Simulation summary

1. Mg2AlGa3S4Se4 (P1): DFT (r2SCAN) energy of mixing from MgGa2S2Se2 and MgAl2S2Se2 in the P1 structure 0.660 meV/atom